Simulation summary

We ran PBE+D3(BJ) on a sheet of SnS2 (two layers, turned 180°, S over a deeper S) and found that its a-axis lattice constant is 3.663 Å, its average nearest-neighbour interatomic distance is 2.583 Å, its thickness d from the bottommost to the topmost atom is 8.828 Å and its center-to-center interlayer distance is 5.863 Å.